[DD-PBE0 on HSE06 geometries] B4 zinc oxide, Al-Cu pair (Al_Zn–Cu_Zn), charge +1, spin 1/2, about Cs symmetry, nucleus: Al with 4 O at 1.77 to 1.79 Å, part of the defect, 3.28 Å from the atom with the most spin: aluminum-27 nuclear quadrupole coupling eQV_zz/h = -0.58 MHz, Voronoi spin population of the atom = 0.000 electrons
[r2SCAN] monoclinic zirconia (space group P21/c), Cl-H pair (Cl_O–H_i), charge -1, at a 3-fold site of O, C1 symmetry, local vibrational mode: the 2nd highest of 3: change in harmonic wavenumber upon deuteration at the defect's H site = -315.2 cm-1, harmonic H/D frequency ratio with the defect's H replaced by D = 1.382
[RPBE ΔSCF on r2SCAN+rVV10 geometries] bare NiSi(010), in the setting Pnma, whose b is the shortest axis, C atom (bonded to H, 2 C and Ru; one of 5 alike) of intact adsorbed RuCp2, coverage 0.89 per nm² (remark: its lab check passed, but had no case like this; the thin slab distorts; the surface is metastable, as it has a lower form; partly dissociated, with a bond stretched by over 18%): E_B(C 1s) (E_F = 0, calibrated to one experimental line) = 284.88 eV
[HSE06] rutile germanium dioxide (space group P42/mnm), Hg replacing Ge (Hg_Ge), charge -1, spin 1/2, about D2h symmetry: total germanium spin population = -0.01 electrons, total mercury spin population = 0.31 electrons, total oxygen spin population = 0.70 electrons
[r2SCAN+rVV10] mixed-dimer GaP(001)-(2×4) surface, otherwise clean, reaction PH3(g) + Cl* → PH2* + HCl(g) (exchange with a surface group; the molecule's H atom bonds to the surface group's Cl atom, and the rest of the molecule stays on the surface) at a surface Ga atom, with H bound to one P next to the site, in a cell of 2.36 nm² (remark: charges from the smooth valence density): Bader atomic charge on the reacting Ga centre at the saddle point = 0.44 e, Bader atomic charge on the reacting Cl centre at the saddle point = -0.46 e, Bader atomic charge on the reacting P centre at the saddle point = 0.58 e, Bader atomic charge on the reacting H centre at the saddle point = 0.34 e
[DD-r2SCAN] 2H-aluminum nitride, Be-vacancy pair (Be_Al–V_N), net spin moment: 0 μB for charge +2, 1 μB for charge +1 (remark: such barriers missed their lab check, and real ones can be far lower): electron capture barrier from Marcus theory (initial charge state +2) = 1.97 eV, classical hole trapping barrier from configuration-coordinate potential energy curves, defect charge +1 before capture = 0.12 eV, non-radiative hole-capture barrier by Marcus theory, starting from charge state +1 = 0.09 eV
[r2SCAN + harmonic transition-state theory] titanium (space group P63/mmc), P_i migration, fastest diffusion direction, in the (001) plane, p(PH3) = p(H2) = 1 bar, assuming a dilute solution and no compound formation (remark: not checked against measurements; reaching this path from the most stable site may cost more; beyond the dilute limit, so only a formal value): log₁₀ of the permeability Φ (atoms m⁻¹ s⁻¹) at 100 °C = 29.8, log₁₀ of the permeability Φ (atoms m⁻¹ s⁻¹) at 400 °C = 27.1, log₁₀ of the permeability Φ (atoms m⁻¹ s⁻¹) at 800 °C = 26.0
[rev-vdW-DF2//r2SCAN+rVV10] HfF4 in amorphous form, reaction Hf* + 4 F* + 4 Zn(C2H5)2(g) → Hf vacancy + Hf(C2H5)4(g) + 4 ZnF(C2H5)(g) at a top Hf atom (originally bonded to 6 F), in-plane supercell area: 1.39 nm2 (remark: r2SCAN+rVV10 missed its lab check on which materials etch; one site of one small amorphous model): overall reaction energy per removed atom = 7.05 eV